Task: estimate the HSE06 + transition-state theory with a kT/h prefactor result for a Si dangling bond (backed by three N) near the interface of SiO2 on Si3N4 (2.0 Å into the amorphous Si3N4 from interface 1, total charge 0, reaction: Si-H → bare Si + H on a nearby anion) (remark: one path at one site in one model; not checked against measurements).
Answer: order of magnitude, log10(k/s⁻¹), of the forward rate with zero-point vibrational energy correction at 125 °C -28.8 and order of magnitude, log10(k/s⁻¹), of the forward rate with zero-point vibrational energy correction at 400 °C -11.5

Task: estimate the PBEsol result for BaSnO3 (perovskite) ((111) film, -2% epitaxial strain, C2/c structure) (remark: not checked against measurements; its symmetry isn't settled).
Answer: wavenumber of the lowest-lying optic mode at the Brillouin-zone centre (20-atom cell, no LO–TO splitting) 27 1/cm and highest Γ-point optical phonon frequency (20-atom cell, without LO-TO splitting) 764 1/cm

Q: What does r2SCAN+rVV10 give for the wurtzite polymorph of GaN ((0001)-oriented film, +1% biaxial strain)?
A: The mean Bader charge on Ga atoms is 1.66 e and the mean Bader charge on N atoms is -1.66 e.

Q: What does unimolecular rate theory on PBE0-D3(BJ) give for gaseous CH3CHO (10 Pa in N2 diluent (100 Pa)) (remark: the same calculation in ωB97M-V missed its lab check on main-group rates; faster routes may be missing)?
A: The log10 of an upper bound on the total one-step unimolecular decomposition rate in s⁻¹ at 100 °C is -32.4, the log10 of an upper bound on the total one-step unimolecular decomposition rate in s⁻¹ at 200 °C is -22.3, the log10 of an upper bound on the total one-step unimolecular decomposition rate in s⁻¹ at 300 °C is -15.7, the log10 of an upper bound on the total one-step unimolecular decomposition rate in s⁻¹ at 400 °C is -11.2 and the temperature at which the upper bound on the total single-step unimolecular decomposition rate constant reaches 0.01 s⁻¹ is 795 °C.

Q: What does PBEsol on r2SCAN geometries give for the model's 2 O atoms bonded to two Zr in the monoclinic ZrO2(010) in a stack of TiN(001)/monoclinic ZrO2(010)/TiN(001) capacitor (remark: atoms' shifts narrowly missed their lab check; one small model of the interface; the stack has a lower, rebuilt form; the stack's own moments are left out; the shift's zero is unsure by a few tenths of an eV)?
A: The average initial-state O 1s core-level shift relative to the mean binding energy 3–5.5 Å from the metal in monoclinic ZrO2(010) is -0.19 eV, the minimum initial-state O 1s core-level shift relative to the mean line position 3 to 5.5 Å from the metal in monoclinic ZrO2(010) is -0.22 eV and the max ΔBE_initial(O 1s) vs. the m-ZrO2(010) average at 3–5.5 Å from the metal is -0.16 eV.

Q: What does transition-state theory on rev-vdW-DF2//r2SCAN+rVV10 give for the reaction EtSH → SEt* + H* (by S-H scission, opening one of the surface's Si-N bonds; EtSH = ethanethiol) on a-Si3N4 with 4.3 NH2/nm² and 4.3 NH/nm² (1.16 nm² surface unit cell, gas-phase pressure of 10 Pa) (remark: this method missed its lab check on sticking probabilities; its edge-sharing tetrahedra may be unusually reactive; one patch of a glass that a learned potential made; the product can fall back, so it assumes a further step that takes 1 s; the slab has a lower form; with estimated vibrations)?
A: The lg(r_net / s⁻¹) per site, competing pathways excluded, T = 150 °C is -8.9, the lg(r_net / s⁻¹) per site, competing pathways excluded, T = 250 °C is -9.9, the lg(r_net / s⁻¹) per site, competing pathways excluded, T = 350 °C is -10.5 and the lg(r_net / s⁻¹) per site, competing pathways excluded, T = 450 °C is -10.9.

Task: estimate the ωB97M-V/SMD//B3LYP-D4 with no outer waters result for aqueous [HfF(OH)3(H2O)2] (distorted octahedral, singlet).
Answer: WBO(Hf–F) 0.61, minimum Hf–OH Wiberg bond order 0.79, maximum Hf–OH Wiberg bond index 0.85, minimum hafnium–water Wiberg bond index 0.28 and largest Hf–O(water) Wiberg bond index 0.29

Q: What does PBEsol ΔSCF on r2SCAN+rVV10 geometries give for an O atom (bonded to 2 H, and to Ti of the surface) of intact adsorbed H2O on clean C54-TiSi2(001) slab (surface coverage 0.64 nm⁻²) (remark: its lab check passed, but had no case like this; the thin slab distorts; the surface is metastable, as it has a lower form)?
A: The O 1s core-level binding energy (CLBE, Fermi-level reference, aligned to one measured peak) is 534.16 eV.

Q: What does r2SCAN with half a core hole give for an O atom (neighbours Zn at 1.90 Å (which has 4 O), Zn at 2.05 Å (4 O), In at 2.14 Å (6 O); 2.98 Å from the defect) at an O vacancy (charge +2; the missing O was bonded to 1 In, 1 Ga and 1 Zn; nearest metals Zn at 2.3 Å, Ga at 2.7 Å, In at 3.0 Å, In at 3.1 Å and Ga at 3.4 Å) in non-crystalline In–Ga–Zn oxide with [In]:[Ga]:[Zn] = 2:1:2 (broadening width 1 eV, energies corrected to reproduce the experimental peak in ZnO) (remark: such values missed their lab check; a learned potential made the glass)?
A: The O K-edge onset energy (σ = 0.25 Mb) is 531.18 eV, the absorption-weighted mean photon energy ⟨E⟩ at the O K edge from 528 to 548 eV is 538.17 eV, the 1st peak energy in O K-XANES (of 3 peaks) is 534.9 eV, the O K-edge absorption peak energy (2nd of 3 peaks) is 537.1 eV and the energy of the 3rd of 3 peaks in the O K-edge XAS spectrum is 542.3 eV.

Task: estimate the HSE06 result for interstitial P in HfZrO4 (space group P-1) (an ordered alloy) (remark: a lower state may be missing; the host's gap may be too narrow; this method missed its lab check).
Answer: (3+/1+) CTL above the VBM 3.61 eV, (3+/1+) CTL below the CBM 1.83 eV, (1+/1-) CTL above the VBM 4.17 eV, (1+/1-) CTL below the CBM 1.28 eV, (1-/3-) CTL above the VBM 4.49 eV and (1-/3-) CTL below the CBM 0.96 eV

Q: What does PBE0-D3(BJ)/SMD//B3LYP-D4 give for the aqueous cleavage of the Sc-O bond of Sc(OH)2(H2O)-OSc(OH)2(H2O) (a cluster model of Sc2O3) by HCl (3 further explicit waters, etchant at 1 mol/L, its parts already together, a path on which the metal first binds the new group) (remark: this method missed its lab check; the metal has fewer neighbors than in many solids, so may react far more easily than its film; the metal may hold too few waters; ωB97M-V's barriers on metals are below measured ones; forms with a further bridge, which can be much lower, were left out)?
A: The maximum Gibbs energy rise from the reactants or any minimum to a later transition state at 25 °C is 51.1 kJ/mol and the common logarithm of the transition-state theory (TST) rate per bond per second with 1 molar pre-associated etchant at 25 °C is 3.8.

Q: What does r2SCAN-D4//ωB97X-D3(BJ) give for the gas-phase ion-pair formation e⁻ + Si(nPr)(OMe) → Si(OMe)⁺ + nPr⁻ + e⁻ (remark: not checked against measurements)?
A: The thermodynamic energy threshold E_thr at 0 K is 9.30 eV.

Q: What does rev-vdW-DF2//r2SCAN+rVV10 give for the reaction HfCp(NMe2)3 → C11H22HfN3* + H* (by C-H scission; HfCp(NMe2)3 = (cyclopentadienyl)tris(dimethylamido)hafnium) at a full inhibitor layer of 1,2,4-triazole (bound by triazole → C2H3N3*; 2.7 per nm²) on bare W(110) (1.48 nm² cell) (remark: not checked against measurements; a product has no bond to the surface, and might desorb)?
A: The final-state energy with products adsorbed, relative to reactants at infinite separation is -0.38 eV.

Q: What does HSE06 give for polar orthorhombic (Pca21) ZrO2 with Gd on 12.5% of the cation sites, Si on 6.25% of the cation sites and compensating vacancies on 3.12% of the O sites (stress-free, one quasi-random Zr26Gd4Si2O62 cell) (remark: the polar phase is strongly distorted)?
A: The mean static dielectric constant at fixed strain is 30.7, the static relative permittivity εr along the long axis a at constant strain is 23.2, the strain-clamped static dielectric constant εbb is 28.1 and the low-frequency dielectric constant along [001], the polar axis, at constant strain is 40.8.

Q: What does B3LYP-D4/C-PCM give for the second intermediate in the aqueous cleavage of the Ge-Si bond of Ge(SiH3)(OH)2-SiH3 (a cluster model of SiGe) by F⁻ (3 further explicit waters, etchant at 1 mol/L, associative path; at this point: with the bond broken and a new group on the center)?
A: The Ge–Si distance to the leaving group is 4.103 Å, the germanium–fluorine distance in the new bond is 1.821 Å and the angle subtended at the central atom by the added group and the leaving group is 108 °.

Task: estimate the ωB97M-V//ωB97X-D3(BJ) result for the gas-phase dissociation SiH3Ph⁺ → SiH2Ph + H⁺ (remark: not checked against measurements).
Answer: dissociation energy at 0 K 8.35 eV

Task: estimate the r2SCAN result for Mo substituting for Si at the metastable form of the coincidence interface of tetragonal MoSi2(110) with O-terminated α-quartz SiO2(0001) (one antisite in an interface area of 1.59 nm², surface-cell ratio 9:7, relative rotation 19°, mismatch accommodated in SiO2 (4.4%, 4%)) (remark: not checked against measurements; an idealized interface, with no sites tried inside the SiO2; the partner has distorted; the clean interface may be only metastable; the host has moments that may be an artifact).
Answer: minimum segregation energy over all sites, relative to a substitutional site in bulk MoSi2 (negative if bound) -3.16 eV

Task: estimate the ωB97M(2) with measured sublimation enthalpies and rev-vdW-DF2's formation energy of the solid result for the reaction 2 Ru(chd)(CO)3(g) + 3 SiH4(g) → Ru2Si3(s) + 2 C6H6(g) + 6 CO(g) + 8 H2(g) (chd: 1,3-cyclohexadiene) (remark: the same calculation in ωB97M-V missed its lab check).
Answer: 298 K reaction enthalpy 0.45 eV

Task: estimate the scalar-relativistic Hartree-Fock result for an isolated pair of neutral In and Pb atoms (lowest electronic state found, relative to the separate atoms) (remark: not checked against measurements; lacks spin-orbit coupling, which matters here).
Answer: E_int at R = 1.2 Å 150.2 eV, E_int at R = 1.3 Å 97.90 eV, E_int at R = 1.4 Å 64.23 eV, E_int at R = 1.5 Å 42.53 eV, E_int at R = 1.6 Å 28.39 eV and E_int at R = 1.8 Å 12.85 eV

Q: What does rev-vdW-DF2 give for surface-bound TaI on silicon-terminated TaSi2(10-12)?
A: The shortest Ta–Si bond length between adsorbate and surface is 2.55 Å, the nearest-neighbour distance from adsorbate Ta to surface Ta is 3.15 Å and the intramolecular Ta–I bond length of the adsorbed species is 2.66 Å.

Task: estimate the LC-ωPBE-D3(BJ)/SMD//B3LYP-D4 with no outer waters result for C2H3N3 binding to [Ru(C2H3N3)(H2O)5]³⁺ in water (giving [Ru(C2H3N3)2(H2O)4]³⁺ + H2O) (ligand, in any protonation state: 1,2,4-triazole) (remark: the same calculation in ωB97M-V/SMD missed its lab check; the method's mean absolute error on like measurements is 8.8 log units).
Answer: log₁₀ K_bind (25 °C) 9.0

Q: What does CCSD(T)//PBE0-D3(BJ) give for the gas-phase reaction Sn(OiPr)2 → Sn(OH)(OiPr) + propene (remark: not checked against measurements)?
A: The heat of reaction at 298 K (ΔH, negative if exothermic) is 58.2 kJ/mol.

Q: What does rev-vdW-DF2 give for a 2-atom Ta cluster on 4H-SiC(0001), with one H on each top Si atom (lowest form found, including any reaction with the surface) (remark: the same calculation in r2SCAN+rVV10 missed its lab check; it reacts with the surface, and a lower structure may well be missing)?
A: The binding energy per atom relative to isolated adatoms (positive = bound) is 1.28 eV, the ΔE per atom relative to bulk metal is 3.23 eV and the average binding energy per atom of the supported cluster, free-atom reference (positive = bound) is 5.03 eV.

Q: What does LDA give for dysprosium-doped wurtzite GaN (33.3% of cation sites) (zero external stress, random alloy modelled by one Ga32Dy16N48 SQS) (remark: the same calculation in r2SCAN+rVV10 missed its lab check)?
A: The high-frequency relative permittivity ε∞ perpendicular to c is 6.56 and the out-of-plane optical dielectric constant (parallel to c) is 6.62.